Relaxed structures from a DFT study of an adlayer of cod on Al/Cu-terminated η2-CuAl(001) (axes b < c < a)

They can include metastable forms and reference structures, such as a clean host or a free molecule. Learned potentials proposed many of the starting structures, and made any amorphous part.

A slab (Al72C8Cu66H12), relaxed in rev-vdW-DF2 with the first 96 atoms held:
158
Lattice="12.7364 0 0 -3.9308 11.6078 0 0 0 32.5" pbc="T T F"
Al 2.988 1.012 6
Al 9.356 1.012 6
Cu 0.957 2.48 6.026
Cu 7.325 2.48 6.026
Al 1.677 4.881 6
Al 8.045 4.881 6
Cu -0.354 6.35 6.026
Cu 6.015 6.35 6.026
Al 0.367 8.75 6
Al 6.735 8.75 6
Cu -1.664 10.219 6.026
Cu 4.704 10.219 6.026
Al 0.236 0.08 6.053
Al 6.604 0.08 6.053
Al -1.074 3.949 6.053
Al 5.294 3.949 6.053
Al -2.385 7.819 6.053
Al 3.984 7.819 6.053
Cu 3.058 3.192 7.314
Cu 9.426 3.192 7.314
Cu 1.748 7.061 7.314
Cu 8.116 7.061 7.314
Cu 0.438 10.931 7.314
Cu 6.806 10.931 7.314
Cu 5.284 1.789 7.399
Cu 11.652 1.789 7.399
Cu 3.973 5.659 7.399
Cu 10.341 5.659 7.399
Cu 2.663 9.528 7.399
Cu 9.031 9.528 7.399
Al 0.909 2.464 8.638
Al 7.277 2.464 8.638
Al -0.401 6.334 8.638
Al 5.967 6.334 8.638
Al -1.711 10.203 8.638
Al 4.657 10.203 8.638
Al 3.487 1.181 8.86
Al 9.855 1.181 8.86
Al 2.177 5.05 8.86
Al 8.545 5.05 8.86
Al 0.866 8.919 8.86
Al 7.235 8.919 8.86
Al 4.754 3.767 9.083
Al 11.123 3.767 9.083
Al 3.444 7.636 9.083
Al 9.812 7.636 9.083
Al 2.134 11.505 9.083
Al 8.502 11.505 9.083
Cu 1.69 0.572 10.321
Cu 8.059 0.572 10.321
Cu 0.38 4.442 10.321
Cu 6.748 4.442 10.321
Cu -0.93 8.311 10.321
Cu 5.438 8.311 10.321
Cu 2.605 3.039 10.406
Cu 8.974 3.039 10.406
Cu 1.295 6.908 10.406
Cu 7.663 6.908 10.406
Cu -0.015 10.777 10.406
Cu 6.353 10.777 10.406
Al 3.986 1.35 11.72
Al 10.354 1.35 11.72
Al 0.37 2.282 11.668
Al 6.738 2.282 11.668
Cu 4.707 3.75 11.694
Cu 11.075 3.75 11.694
Al 2.676 5.219 11.72
Al 9.044 5.219 11.72
Al -0.941 6.151 11.668
Al 5.427 6.151 11.668
Cu 3.397 7.62 11.694
Cu 9.765 7.62 11.694
Al 1.366 9.088 11.72
Al 7.734 9.088 11.72
Al -2.251 10.02 11.668
Al 4.117 10.02 11.668
Cu 2.086 11.489 11.694
Cu 8.455 11.489 11.694
Cu 1.75 0.593 12.982
Cu 8.119 0.593 12.982
Cu 0.44 4.462 12.982
Cu 6.808 4.462 12.982
Cu -0.87 8.331 12.982
Cu 5.498 8.331 12.982
Cu 2.666 3.059 13.067
Cu 9.034 3.059 13.067
Cu 1.355 6.928 13.067
Cu 7.723 6.928 13.067
Cu 0.045 10.798 13.067
Cu 6.413 10.798 13.067
Al 4.659 3.734 14.305
Al 11.028 3.734 14.305
Al 3.349 7.604 14.305
Al 9.717 7.604 14.305
Al 2.039 11.473 14.305
Al 8.407 11.473 14.305
Al 0.849 2.445 14.542
Al -0.46 6.314 14.546
Al -1.763 10.18 14.546
Al 4.583 10.197 14.532
Al 7.217 2.453 14.55
Al 5.983 6.314 14.619
Al 2.115 5.033 14.748
Al 7.2 8.941 14.73
Al 3.43 1.164 14.769
Al 9.796 1.157 14.775
Al 8.513 4.994 14.767
Al 0.819 8.897 14.774
Cu 4.102 5.736 15.995
Cu 5.026 8.162 16.02
Cu 5.441 1.84 16.076
Cu 11.804 1.845 16.076
Cu 10.495 5.72 16.08
Cu 2.841 9.528 16.091
Cu 9.202 9.577 16.076
Cu 1.233 0.414 16.169
Cu 7.593 0.416 16.159
Cu -0.087 4.291 16.171
Cu 6.269 4.312 16.178
Cu -1.383 8.141 16.178
Al 10.339 3.52 17.146
Al 8.983 7.357 17.146
Al 7.735 11.242 17.144
Al 4.021 3.543 17.152
Cu 2.054 5.004 17.247
Cu 7.068 8.863 17.225
Al 1.411 11.231 17.161
Cu 3.348 1.129 17.286
Cu 9.687 1.126 17.29
Al 1.354 2.619 17.302
Al 7.679 2.624 17.327
Cu 8.343 5.02 17.277
Al 0.149 6.51 17.271
Cu 0.768 8.853 17.287
Al -1.253 10.336 17.304
Al 5.06 10.313 17.299
Al 6.159 6.461 17.621
Al 2.967 7.411 17.592
C 3.992 7.506 19.349
H 4.411 8.533 19.28
C 5.162 6.521 19.407
H 4.758 5.487 19.477
H 6.992 8.566 19.77
H 7.091 6.104 20.317
H 2.213 8.232 20.335
C 6.195 6.714 20.547
C 3.014 7.493 20.53
H 2.514 6.509 20.597
C 6.668 8.155 20.757
H 7.601 8.14 21.353
C 5.75 9.168 21.385
H 6.2 10.168 21.443
H 5.819 6.307 21.499
C 3.639 7.82 21.915
C 4.514 9.043 21.894
H 4.193 6.944 22.276
H 4.064 9.956 22.3
H 2.818 7.975 22.633

A slab (Al72C8Cu66H12), relaxed in rev-vdW-DF2 with the first 96 atoms held:
158
Lattice="12.7364 0 0 -3.9308 11.6078 0 0 0 32.5" pbc="T T F"
Al 2.988 1.012 6
Al 9.356 1.012 6
Cu 0.957 2.48 6.026
Cu 7.325 2.48 6.026
Al 1.677 4.881 6
Al 8.045 4.881 6
Cu -0.354 6.35 6.026
Cu 6.015 6.35 6.026
Al 0.367 8.75 6
Al 6.735 8.75 6
Cu -1.664 10.219 6.026
Cu 4.704 10.219 6.026
Al 0.236 0.08 6.053
Al 6.604 0.08 6.053
Al -1.074 3.949 6.053
Al 5.294 3.949 6.053
Al -2.385 7.819 6.053
Al 3.984 7.819 6.053
Cu 3.058 3.192 7.314
Cu 9.426 3.192 7.314
Cu 1.748 7.061 7.314
Cu 8.116 7.061 7.314
Cu 0.438 10.931 7.314
Cu 6.806 10.931 7.314
Cu 5.284 1.789 7.399
Cu 11.652 1.789 7.399
Cu 3.973 5.659 7.399
Cu 10.341 5.659 7.399
Cu 2.663 9.528 7.399
Cu 9.031 9.528 7.399
Al 0.909 2.464 8.638
Al 7.277 2.464 8.638
Al -0.401 6.334 8.638
Al 5.967 6.334 8.638
Al -1.711 10.203 8.638
Al 4.657 10.203 8.638
Al 3.487 1.181 8.86
Al 9.855 1.181 8.86
Al 2.177 5.05 8.86
Al 8.545 5.05 8.86
Al 0.866 8.919 8.86
Al 7.235 8.919 8.86
Al 4.754 3.767 9.083
Al 11.123 3.767 9.083
Al 3.444 7.636 9.083
Al 9.812 7.636 9.083
Al 2.134 11.505 9.083
Al 8.502 11.505 9.083
Cu 1.69 0.572 10.321
Cu 8.059 0.572 10.321
Cu 0.38 4.442 10.321
Cu 6.748 4.442 10.321
Cu -0.93 8.311 10.321
Cu 5.438 8.311 10.321
Cu 2.605 3.039 10.406
Cu 8.974 3.039 10.406
Cu 1.295 6.908 10.406
Cu 7.663 6.908 10.406
Cu -0.015 10.777 10.406
Cu 6.353 10.777 10.406
Al 3.986 1.35 11.72
Al 10.354 1.35 11.72
Al 0.37 2.282 11.668
Al 6.738 2.282 11.668
Cu 4.707 3.75 11.694
Cu 11.075 3.75 11.694
Al 2.676 5.219 11.72
Al 9.044 5.219 11.72
Al -0.941 6.151 11.668
Al 5.427 6.151 11.668
Cu 3.397 7.62 11.694
Cu 9.765 7.62 11.694
Al 1.366 9.088 11.72
Al 7.734 9.088 11.72
Al -2.251 10.02 11.668
Al 4.117 10.02 11.668
Cu 2.086 11.489 11.694
Cu 8.455 11.489 11.694
Cu 1.75 0.593 12.982
Cu 8.119 0.593 12.982
Cu 0.44 4.462 12.982
Cu 6.808 4.462 12.982
Cu -0.87 8.331 12.982
Cu 5.498 8.331 12.982
Cu 2.666 3.059 13.067
Cu 9.034 3.059 13.067
Cu 1.355 6.928 13.067
Cu 7.723 6.928 13.067
Cu 0.045 10.798 13.067
Cu 6.413 10.798 13.067
Al 4.659 3.734 14.305
Al 11.028 3.734 14.305
Al 3.349 7.604 14.305
Al 9.717 7.604 14.305
Al 2.039 11.473 14.305
Al 8.407 11.473 14.305
Al 7.219 2.447 14.545
Al 0.849 2.452 14.549
Al 5.905 6.312 14.543
Al -1.783 10.195 14.533
Al 4.606 10.182 14.545
Al -0.386 6.317 14.62
Al 8.484 5.037 14.745
Al 0.83 8.941 14.729
Al 3.428 1.16 14.773
Al 9.798 1.165 14.769
Al 2.144 4.996 14.766
Al 7.188 8.895 14.775
Cu 10.472 5.734 16
Cu -1.348 8.16 16.038
Cu 5.435 1.847 16.077
Cu 11.808 1.841 16.075
Cu 4.125 5.724 16.081
Cu 9.209 9.534 16.094
Cu 2.833 9.58 16.074
Cu 1.225 0.416 16.159
Cu 7.6 0.416 16.17
Cu -0.099 4.31 16.175
Cu 6.278 4.292 16.173
Cu 4.982 8.145 16.174
Al 3.968 3.522 17.145
Al 1.366 11.243 17.147
Al 10.397 3.545 17.162
Cu 8.423 5.005 17.237
Al 2.611 7.362 17.151
Cu 0.698 8.868 17.215
Al 7.776 11.233 17.16
Cu 3.318 1.127 17.289
Cu 9.716 1.133 17.287
Al 1.31 2.624 17.327
Al 7.724 2.622 17.305
Cu 1.972 5.023 17.275
Al 6.512 6.513 17.266
Cu 7.134 8.854 17.287
Al -1.308 10.314 17.299
Al 5.114 10.338 17.304
Al -0.223 6.453 17.623
Al 9.355 7.428 17.586
C -1.111 6.672 19.444
C 10.199 7.255 19.435
H -0.437 7.453 19.849
H -1.518 4.572 19.863
H 9.507 6.494 19.852
H -1.933 9.277 19.933
H 9.056 9.018 20.013
C -2.707 8.547 20.25
H 0.119 5.095 20.286
C -0.94 5.414 20.3
C -1.397 5.585 21.776
H 10.24 5.671 21.795
C -2.646 8.384 21.791
H 9.341 7.623 22.07
H -2.983 9.33 22.245
H -1.136 4.671 22.334
C -0.773 6.792 22.405
C -1.301 8.024 22.364
H 0.222 6.663 22.844
H -0.717 8.85 22.783

A slab (Al72C8Cu66H12), relaxed in rev-vdW-DF2 with the first 96 atoms held:
158
Lattice="12.7364 0 0 -3.9308 11.6078 0 0 0 32.5" pbc="T T F"
Al 2.988 1.012 6
Al 9.356 1.012 6
Cu 0.957 2.48 6.026
Cu 7.325 2.48 6.026
Al 1.677 4.881 6
Al 8.045 4.881 6
Cu -0.354 6.35 6.026
Cu 6.015 6.35 6.026
Al 0.367 8.75 6
Al 6.735 8.75 6
Cu -1.664 10.219 6.026
Cu 4.704 10.219 6.026
Al 0.236 0.08 6.053
Al 6.604 0.08 6.053
Al -1.074 3.949 6.053
Al 5.294 3.949 6.053
Al -2.385 7.819 6.053
Al 3.984 7.819 6.053
Cu 3.058 3.192 7.314
Cu 9.426 3.192 7.314
Cu 1.748 7.061 7.314
Cu 8.116 7.061 7.314
Cu 0.438 10.931 7.314
Cu 6.806 10.931 7.314
Cu 5.284 1.789 7.399
Cu 11.652 1.789 7.399
Cu 3.973 5.659 7.399
Cu 10.341 5.659 7.399
Cu 2.663 9.528 7.399
Cu 9.031 9.528 7.399
Al 0.909 2.464 8.638
Al 7.277 2.464 8.638
Al -0.401 6.334 8.638
Al 5.967 6.334 8.638
Al -1.711 10.203 8.638
Al 4.657 10.203 8.638
Al 3.487 1.181 8.86
Al 9.855 1.181 8.86
Al 2.177 5.05 8.86
Al 8.545 5.05 8.86
Al 0.866 8.919 8.86
Al 7.235 8.919 8.86
Al 4.754 3.767 9.083
Al 11.123 3.767 9.083
Al 3.444 7.636 9.083
Al 9.812 7.636 9.083
Al 2.134 11.505 9.083
Al 8.502 11.505 9.083
Cu 1.69 0.572 10.321
Cu 8.059 0.572 10.321
Cu 0.38 4.442 10.321
Cu 6.748 4.442 10.321
Cu -0.93 8.311 10.321
Cu 5.438 8.311 10.321
Cu 2.605 3.039 10.406
Cu 8.974 3.039 10.406
Cu 1.295 6.908 10.406
Cu 7.663 6.908 10.406
Cu -0.015 10.777 10.406
Cu 6.353 10.777 10.406
Al 3.986 1.35 11.72
Al 10.354 1.35 11.72
Al 0.37 2.282 11.668
Al 6.738 2.282 11.668
Cu 4.707 3.75 11.694
Cu 11.075 3.75 11.694
Al 2.676 5.219 11.72
Al 9.044 5.219 11.72
Al -0.941 6.151 11.668
Al 5.427 6.151 11.668
Cu 3.397 7.62 11.694
Cu 9.765 7.62 11.694
Al 1.366 9.088 11.72
Al 7.734 9.088 11.72
Al -2.251 10.02 11.668
Al 4.117 10.02 11.668
Cu 2.086 11.489 11.694
Cu 8.455 11.489 11.694
Cu 1.75 0.593 12.982
Cu 8.119 0.593 12.982
Cu 0.44 4.462 12.982
Cu 6.808 4.462 12.982
Cu -0.87 8.331 12.982
Cu 5.498 8.331 12.982
Cu 2.666 3.059 13.067
Cu 9.034 3.059 13.067
Cu 1.355 6.928 13.067
Cu 7.723 6.928 13.067
Cu 0.045 10.798 13.067
Cu 6.413 10.798 13.067
Al 4.659 3.734 14.305
Al 11.028 3.734 14.305
Al 3.349 7.604 14.305
Al 9.717 7.604 14.305
Al 2.039 11.473 14.305
Al 8.407 11.473 14.305
Al 0.851 2.444 14.546
Al -0.453 6.311 14.545
Al 5.893 6.328 14.531
Al -1.772 10.183 14.542
Al 7.294 2.444 14.619
Al 4.596 10.192 14.55
Al 3.425 1.164 14.748
Al 8.511 5.072 14.729
Al 9.823 1.125 14.767
Al 2.129 5.028 14.774
Al 0.809 8.903 14.769
Al 7.176 8.895 14.775
Cu 5.413 1.867 15.996
Cu 6.336 4.294 16.019
Cu 11.805 1.851 16.08
Cu 4.151 5.659 16.09
Cu 10.512 5.708 16.076
Cu 2.82 9.579 16.076
Cu 9.183 9.585 16.076
Cu 1.223 0.422 16.171
Cu 7.579 0.444 16.179
Cu -0.073 4.272 16.178
Cu -1.387 8.153 16.169
Cu 4.973 8.155 16.159
Al 10.293 3.489 17.146
Al 9.046 7.374 17.144
Al 7.718 11.26 17.147
Cu 3.364 1.136 17.247
Cu 8.379 4.996 17.224
Al 2.721 7.362 17.161
Al 1.4 11.282 17.152
Cu 9.653 1.151 17.278
Al 1.459 2.642 17.271
Cu 2.078 4.984 17.287
Al 6.37 6.445 17.298
Al 0.057 6.467 17.304
Cu 0.728 8.868 17.286
Cu 7.067 8.865 17.29
Al -1.266 10.359 17.302
Al 5.059 10.363 17.327
Al 7.469 2.594 17.62
Al 4.278 3.542 17.591
C 5.304 3.646 19.347
H 5.72 4.674 19.273
C 6.477 2.665 19.408
H 6.077 1.63 19.487
H 8.294 4.724 19.754
H 8.412 2.266 20.313
H 3.524 4.371 20.332
C 7.513 2.871 20.543
C 4.327 3.635 20.529
H 3.829 2.65 20.6
C 7.978 4.316 20.744
H 8.914 4.31 21.336
C 7.056 5.326 21.372
H 7.501 6.328 21.428
H 7.144 2.465 21.499
C 4.953 3.968 21.912
C 5.822 5.196 21.885
H 5.514 3.095 22.273
H 5.368 6.107 22.291
H 4.133 4.12 22.632

A slab (Al72C8Cu66H12), relaxed in rev-vdW-DF2 with the first 96 atoms held:
158
Lattice="12.7364 0 0 -3.9308 11.6078 0 0 0 32.5" pbc="T T F"
Al 2.988 1.012 6
Al 9.356 1.012 6
Cu 0.957 2.48 6.026
Cu 7.325 2.48 6.026
Al 1.677 4.881 6
Al 8.045 4.881 6
Cu -0.354 6.35 6.026
Cu 6.015 6.35 6.026
Al 0.367 8.75 6
Al 6.735 8.75 6
Cu -1.664 10.219 6.026
Cu 4.704 10.219 6.026
Al 0.236 0.08 6.053
Al 6.604 0.08 6.053
Al -1.074 3.949 6.053
Al 5.294 3.949 6.053
Al -2.385 7.819 6.053
Al 3.984 7.819 6.053
Cu 3.058 3.192 7.314
Cu 9.426 3.192 7.314
Cu 1.748 7.061 7.314
Cu 8.116 7.061 7.314
Cu 0.438 10.931 7.314
Cu 6.806 10.931 7.314
Cu 5.284 1.789 7.399
Cu 11.652 1.789 7.399
Cu 3.973 5.659 7.399
Cu 10.341 5.659 7.399
Cu 2.663 9.528 7.399
Cu 9.031 9.528 7.399
Al 0.909 2.464 8.638
Al 7.277 2.464 8.638
Al -0.401 6.334 8.638
Al 5.967 6.334 8.638
Al -1.711 10.203 8.638
Al 4.657 10.203 8.638
Al 3.487 1.181 8.86
Al 9.855 1.181 8.86
Al 2.177 5.05 8.86
Al 8.545 5.05 8.86
Al 0.866 8.919 8.86
Al 7.235 8.919 8.86
Al 4.754 3.767 9.083
Al 11.123 3.767 9.083
Al 3.444 7.636 9.083
Al 9.812 7.636 9.083
Al 2.134 11.505 9.083
Al 8.502 11.505 9.083
Cu 1.69 0.572 10.321
Cu 8.059 0.572 10.321
Cu 0.38 4.442 10.321
Cu 6.748 4.442 10.321
Cu -0.93 8.311 10.321
Cu 5.438 8.311 10.321
Cu 2.605 3.039 10.406
Cu 8.974 3.039 10.406
Cu 1.295 6.908 10.406
Cu 7.663 6.908 10.406
Cu -0.015 10.777 10.406
Cu 6.353 10.777 10.406
Al 3.986 1.35 11.72
Al 10.354 1.35 11.72
Al 0.37 2.282 11.668
Al 6.738 2.282 11.668
Cu 4.707 3.75 11.694
Cu 11.075 3.75 11.694
Al 2.676 5.219 11.72
Al 9.044 5.219 11.72
Al -0.941 6.151 11.668
Al 5.427 6.151 11.668
Cu 3.397 7.62 11.694
Cu 9.765 7.62 11.694
Al 1.366 9.088 11.72
Al 7.734 9.088 11.72
Al -2.251 10.02 11.668
Al 4.117 10.02 11.668
Cu 2.086 11.489 11.694
Cu 8.455 11.489 11.694
Cu 1.75 0.593 12.982
Cu 8.119 0.593 12.982
Cu 0.44 4.462 12.982
Cu 6.808 4.462 12.982
Cu -0.87 8.331 12.982
Cu 5.498 8.331 12.982
Cu 2.666 3.059 13.067
Cu 9.034 3.059 13.067
Cu 1.355 6.928 13.067
Cu 7.723 6.928 13.067
Cu 0.045 10.798 13.067
Cu 6.413 10.798 13.067
Al 4.659 3.734 14.305
Al 11.028 3.734 14.305
Al 3.349 7.604 14.305
Al 9.717 7.604 14.305
Al 2.039 11.473 14.305
Al 8.407 11.473 14.305
Al 0.851 2.449 14.548
Al 7.223 2.436 14.549
Al -0.462 6.308 14.537
Al 5.905 6.296 14.537
Al -1.765 10.181 14.546
Al 4.657 10.226 14.619
Al 0.812 8.892 14.743
Al 7.216 8.877 14.733
Al 3.428 1.157 14.772
Al 9.797 1.205 14.763
Al 2.127 5.038 14.775
Al 8.484 5.033 14.776
Cu 5.012 8.178 16.043
Cu 2.813 9.546 16
Cu 5.436 1.846 16.073
Cu 11.81 1.834 16.081
Cu 10.5 5.704 16.075
Cu 4.117 5.766 16.099
Cu 9.194 9.586 16.074
Cu 1.217 0.418 16.178
Cu 7.596 0.387 16.173
Cu -0.075 4.298 16.174
Cu 6.285 4.283 16.16
Cu -1.387 8.145 16.165
Al 10.353 3.488 17.148
Al 9.052 7.375 17.15
Al 1.413 11.241 17.148
Al 7.66 11.21 17.139
Al 4.012 3.54 17.16
Cu 0.742 8.888 17.238
Cu 7.069 8.851 17.224
Cu 3.339 1.135 17.287
Cu 9.673 1.082 17.271
Al 1.351 2.635 17.309
Al 7.692 2.58 17.326
Cu 2.063 5.045 17.292
Cu 8.381 4.99 17.291
Al 0.157 6.529 17.253
Al 6.359 6.49 17.302
Al -1.271 10.348 17.304
Al 2.969 7.535 17.612
Al 4.863 10.214 17.622
C 3.556 8.183 19.472
C 4.2 9.579 19.451
H 3.422 10.325 19.704
H 4.308 7.435 19.797
H 1.547 8.795 20.014
H 6.267 9.18 20.013
H 1.823 7.059 20.145
C 2.291 8.042 20.345
H 5.735 10.836 20.321
C 5.41 9.779 20.382
C 2.453 8.15 21.882
C 5.192 9.412 21.872
H 5.101 8.317 21.952
H 3.237 7.439 22.193
H 1.515 7.795 22.339
C 2.755 9.529 22.398
H 6.095 9.701 22.435
C 3.977 10.078 22.433
H 1.904 10.116 22.758
H 4.092 11.099 22.811

A slab (Al72C8Cu66H12), relaxed in rev-vdW-DF2 with the first 96 atoms held:
158
Lattice="12.7364 0 0 -3.9308 11.6078 0 0 0 32.5" pbc="T T F"
Al 2.988 1.012 6
Al 9.356 1.012 6
Cu 0.957 2.48 6.026
Cu 7.325 2.48 6.026
Al 1.677 4.881 6
Al 8.045 4.881 6
Cu -0.354 6.35 6.026
Cu 6.015 6.35 6.026
Al 0.367 8.75 6
Al 6.735 8.75 6
Cu -1.664 10.219 6.026
Cu 4.704 10.219 6.026
Al 0.236 0.08 6.053
Al 6.604 0.08 6.053
Al -1.074 3.949 6.053
Al 5.294 3.949 6.053
Al -2.385 7.819 6.053
Al 3.984 7.819 6.053
Cu 3.058 3.192 7.314
Cu 9.426 3.192 7.314
Cu 1.748 7.061 7.314
Cu 8.116 7.061 7.314
Cu 0.438 10.931 7.314
Cu 6.806 10.931 7.314
Cu 5.284 1.789 7.399
Cu 11.652 1.789 7.399
Cu 3.973 5.659 7.399
Cu 10.341 5.659 7.399
Cu 2.663 9.528 7.399
Cu 9.031 9.528 7.399
Al 0.909 2.464 8.638
Al 7.277 2.464 8.638
Al -0.401 6.334 8.638
Al 5.967 6.334 8.638
Al -1.711 10.203 8.638
Al 4.657 10.203 8.638
Al 3.487 1.181 8.86
Al 9.855 1.181 8.86
Al 2.177 5.05 8.86
Al 8.545 5.05 8.86
Al 0.866 8.919 8.86
Al 7.235 8.919 8.86
Al 4.754 3.767 9.083
Al 11.123 3.767 9.083
Al 3.444 7.636 9.083
Al 9.812 7.636 9.083
Al 2.134 11.505 9.083
Al 8.502 11.505 9.083
Cu 1.69 0.572 10.321
Cu 8.059 0.572 10.321
Cu 0.38 4.442 10.321
Cu 6.748 4.442 10.321
Cu -0.93 8.311 10.321
Cu 5.438 8.311 10.321
Cu 2.605 3.039 10.406
Cu 8.974 3.039 10.406
Cu 1.295 6.908 10.406
Cu 7.663 6.908 10.406
Cu -0.015 10.777 10.406
Cu 6.353 10.777 10.406
Al 3.986 1.35 11.72
Al 10.354 1.35 11.72
Al 0.37 2.282 11.668
Al 6.738 2.282 11.668
Cu 4.707 3.75 11.694
Cu 11.075 3.75 11.694
Al 2.676 5.219 11.72
Al 9.044 5.219 11.72
Al -0.941 6.151 11.668
Al 5.427 6.151 11.668
Cu 3.397 7.62 11.694
Cu 9.765 7.62 11.694
Al 1.366 9.088 11.72
Al 7.734 9.088 11.72
Al -2.251 10.02 11.668
Al 4.117 10.02 11.668
Cu 2.086 11.489 11.694
Cu 8.455 11.489 11.694
Cu 1.75 0.593 12.982
Cu 8.119 0.593 12.982
Cu 0.44 4.462 12.982
Cu 6.808 4.462 12.982
Cu -0.87 8.331 12.982
Cu 5.498 8.331 12.982
Cu 2.666 3.059 13.067
Cu 9.034 3.059 13.067
Cu 1.355 6.928 13.067
Cu 7.723 6.928 13.067
Cu 0.045 10.798 13.067
Cu 6.413 10.798 13.067
Al 4.659 3.734 14.305
Al 11.028 3.734 14.305
Al 3.349 7.604 14.305
Al 9.717 7.604 14.305
Al 2.039 11.473 14.305
Al 8.407 11.473 14.305
Al 7.226 2.442 14.548
Al 0.848 2.454 14.547
Al -0.463 6.319 14.549
Al 5.908 6.318 14.548
Al 4.592 10.18 14.543
Al -1.7 10.187 14.625
Al 3.454 1.192 14.717
Al 7.177 8.91 14.741
Al 9.805 1.154 14.775
Al 2.113 5.034 14.771
Al 8.484 5.033 14.769
Al 0.825 8.864 14.773
Cu 9.16 9.607 16.012
Cu 1.266 0.411 16.072
Cu 5.449 1.843 16.075
Cu 11.826 1.795 16.091
Cu 4.117 5.715 16.073
Cu 10.494 5.709 16.067
Cu 2.808 9.588 16.08
Cu 7.598 0.402 16.177
Cu -0.088 4.277 16.161
Cu 6.284 4.284 16.169
Cu -1.419 8.177 16.187
Cu 4.955 8.156 16.173
Al 3.964 3.508 17.134
Al 10.373 3.493 17.125
Al 2.644 7.385 17.141
Al 9.072 7.403 17.141
Al 1.277 11.223 17.122
Cu 3.306 1.146 17.191
Cu 7.099 8.862 17.22
Cu 9.752 1.111 17.289
Al 7.722 2.593 17.31
Cu 1.995 4.984 17.291
Cu 8.396 4.997 17.288
Al -0.006 6.485 17.327
Al 6.399 6.484 17.31
Cu 0.651 8.889 17.289
Al 5.203 10.379 17.261
Al 1.248 2.556 17.379
Al 8.051 11.322 17.594
Al -1.548 10.288 17.674
H 2.864 0.864 19.257
H 8.51 9.784 19.328
C 8.838 10.841 19.42
C -2.357 10.695 19.534
H 10.727 1.306 19.759
H -0.639 3.231 19.812
C 2.471 0.215 20.081
C -0.219 2.311 20.243
H 1.657 3.223 20.235
H -2.166 9.81 20.172
C 11.512 1.244 20.543
C 1.103 2.312 20.496
H -0.556 11.344 20.495
C 8.04 11.388 20.626
H 7.112 10.792 20.701
C 1.92 1.218 21.123
H 10.985 1.52 21.478
H 2.789 1.688 21.612
H 8.579 11.197 21.57
H 1.362 0.696 21.911
